TaTiSiC₃ (space group P3m1) by DFT (PBEsol) => enthalpy of formation -0.04 eV atom⁻¹
La3Zn2 (space group Immm) by LAK => DOS near E_F (about ±0.2 eV) 1.157 states/eV per atom
MgZn₂In₂O₆ (space group R3m) by r²SCANh => computed minimum direct band gap 1.959 eV
HfTiOS (space group R3m) by hybrid DFT (HSE06) => atomic volume 13.1 Å3/atom